compound, space group, theory, remark, formation energy from the elements [eV per atom]
Sc2Ta2Al3, P6/mmm, r²SCAN, doubtful: it includes the strain energy of another functional's geometry, -0.38
NbCrN2, P-6m2, PET-OMat-S (machine-learned potential), -, -0.73
HfCd, P4/nmm, LDA, doubtful: it includes the strain energy of another functional's geometry, -0.08
Ge2Al2S5, P-3m1, PET-MAD-S 1.6 (machine-learned potential), doubtful: it includes the strain energy of another functional's geometry, -0.72
Co3Ni2, C2/m, MACE-MPA-0 (machine-learned potential), -, 0.00
Ti2Sn, P63/mmc, RPBE, doubtful: it includes the strain energy of another functional's geometry, -0.26
Al5As4Sb, Cm, MACE-MPA-0 (machine-learned potential), -, -0.41
SnC2O6, C2, PBEsol, -, -1.16
L21 LaAu2In, -, SevenNet-l3i5 (machine-learned potential), -, -0.73
MnMgCl2Br2, C2/m, LDA, -, -1.68
A15 triniobium germanide, -, PBEsol, -, -0.33
Li2AgAl, Fm-3m, r²SCAN+rVV10, -, -0.10